Simulation summary

B1 N1 in P-6m2, No. 187, sheet, layer count 1
functional: PBE0
electron affinity: 0.69 eV
experiment: B1 N1 (cubic, F-43m): electron affinity = -0.3 eV

B20 PtAl
functional: r²SCAN+rVV10
remark: doubtful
electronic density of states near the Fermi level (within about 0.4 eV): 0.148 states/eV per atom

Nb3 S4 in P6_3/m, No. 176, neutral He interstitial defect, S-rich limit, 28-atom supercell
functional: GGA-PBEsol
energy of formation: 0.03 eV

MgHgZnTe3 in P3m1
functional: GGA-PBEsol
hole eff. mass (directional harmonic avg.): 0.110 m_e
shear modulus (VRH average): 14.93 GPa
E_VRH: 40.03 GPa
elastic constant C11: 65.76 GPa
elastic constant C12: 31.80 GPa

CdHg2Te3 in Imm2, (010) surface, 13.8 Å film
functional: AM05
remark: doubtful: it includes the strain energy of another functional's geometry
surface energy γ: 0.21 J m-2

Ga1 In2 Pb1 Sr2 in P3m1, No. 156, neutral In monovacancy (next to 3 Pb), 24-site supercell
functional: GGA-PBE
average outward displacement of the defect's nearest neighbors: -0.436 Å
maximum host-atom displacement: 0.443 Å

In1 S1, P-on-S substitution in a sheet, 12.5% P-doped
functional: GGA-PBEsol
remark: doubtful
cell spin magnetic moment: 0.994 μB

ordered CdSe0.5Te0.5 in P3m1, No. 156, (11-20) surface, 8.9 Å thick film
functional: GGA-PBE
surface energy γ: 0.21 J m-2

Ag3 Cd1 in P6_3/mmc, No. 194, (0001) surface, 4.8 Å thick film
functional: r²SCAN
remark: doubtful: it includes the strain energy of another functional's geometry
surface energy γ: 0.76 J m-2

CoNiSi2 in P21, (100) surface, 4.4 Å film
functional: PET-OMat-S (machine-learned potential)
surface energy γ: 1.27 J m-2

ordered Ta0.5Nb0.5N in Pmc2_1, No. 26, (010) surface, 17.2 Å thick film
functional: GGA-PBE
work function: 3.88 eV

ordered Ga0.4Al0.6 in C2/m, No. 12, (010) surface, 10.3 Å thick film
functional: SevenNet-l3i5 (machine-learned potential)
surface energy γ: 0.53 J m-2